tetragonal Nb₃Sn₂ in P4/mbm by PET-OMat-S (machine-learned potential) => volume 20.2 A^3/atom
monoclinic Fe₂PdTe₄ in C2/m, parallel spin configuration by PBEsol => volume 20.6 A^3/atom
BiNi8CuSn2 in P3m1 by PET-OMat-S (machine-learned potential) => volume 13.5 A^3/atom
trigonal Cs₂F₆Rh in P-3m1 by r2SCAN => volume 18.5 A^3/atom
trigonal BiI₆KMg in P312, (0001)-plane biaxial strain: +0.5% by HSE06 => volume 45.5 A^3/atom
monoclinic InN₄SnZr₄ in Cm by r2SCAN => volume 16.1 A^3/atom
hexagonal AuBa₄Co₂Zn in P-6m2 by r2SCAN+rVV10 => volume 36.0 A^3/atom
cubic AgGaNiSc in F-43m by PET-OMat-S (machine-learned potential) => volume 15.9 A^3/atom